According to r2SCAN+rVV10, rock salt ZnO with Na on 4.17% of the cation sites and Y on 4.17% of the cation sites (stress-free, one quasi-random Zn44Na2Y2O48 cell) (remark: not checked against measurements) has a lattice constant a of 4.292 Å.